Simulation summary

Task: estimate the PBEsol result for Ba2SrMoO6 [Fm-3m] (remark: doubtful).
Answer: hole effective mass (harmonic mean over directions) 1.897 m₀

Q: What does r2SCAN give for La2AgMg [Amm2] (on the lattice of Sr2AgMg) (remark: without LO-TO splitting)?
A: The maximum zone-center phonon frequency (no LO-TO splitting) is 170 1/cm.

Q: What does N12-SX give for Ga7P4Sb3 [R3m]?
A: The calculated lowest direct band-gap energy E_dir is 0.402 eV.

Q: What does HISS give for Pb3ZnS2Se2 [R3m]?
A: The average volume per atom is 26 A^3/atom.